Calculations on a SrTiO3/SrSnO3 superlattice (perovskite structure, (110) orientation) (alternating 1 and 1 cation layers, zero stress, space group P21, pseudocubic axes with a ≤ b) with DFT (LDA) (remark: not checked against measurements; omits the quantum motion that keeps real SrTiO3 non-polar) yield an average polar displacement of Ti along a of 0.000 Å, an avg. Ti polar shift ∥ b of 0.000 Å, an average polar displacement of Ti along c of 0.135 Å and an ionic polarization calculated from formal charges of 10.6 μC/cm2. Calculations on (Na, Nb) co-substituted perovskite CaTiO3 (2 Na on Ca sites and 2 Nb on Ti sites per 8 formula units) (single quasirandom supercell with P1 symmetry at zero stress, pseudocubic axes a, b, c from shortest to longest) with DFT-PBEsol (remark: not checked against measurements; the perovskite cell's tilts and polarity may come from its cation order; includes local shifts around the defects) yield an average polar displacement of Ti along a of 0.012 Å, an avg. Ti polar shift ∥ b of 0.046 Å and an average polar displacement of Ti along c of 0.110 Å. Calculations on TiO2 (anatase, 16 f.u.) with Ti partially replaced by 1 La and 1 V (most stable configuration found, fully relaxed cell, P1 symmetry, ideal anatase axes with a ≤ b) with DFT-PBEsol (remark: not checked against measurements; includes local shifts around the defects) yield an average polar displacement of Ti along a of 0.004 Å, an avg. Ti polar shift ∥ b of 0.004 Å and an average polar displacement of Ti along c of 0.049 Å. With DFT (LDA), we obtain for perovskite BaTiO3 with 1 Bi for Ba and 1 K for Ba in 8 formula units (lowest arrangement found, stress-free, space group P4mm, pseudocubic axes a ≤ b ≤ c) (remark: not checked against measurements; functionals give different space groups; includes local shifts around the defects) an average polar displacement of Ti along a of 0.000 Å, an avg. Ti polar shift ∥ b of 0.000 Å and an average polar displacement of Ti along c of 0.173 Å. With DFT (LDA), we obtain for Ruddlesden-Popper Sr5Ti4O13 with 1 La_Sr + 1 Al_Ti in a supercell of 2 formula units (lowest-energy arrangement found, stress-free, space group C2, axes of the ideal Ruddlesden-Popper cell with a ≤ b) (remark: not checked against measurements; functionals disagree on whether it's polar; its symmetry isn't settled; includes local shifts around the defects) an average polar displacement of Ti along a of 0.000 Å, an avg. Ti polar shift ∥ b of 0.000 Å and an average polar displacement of Ti along c of 0.003 Å.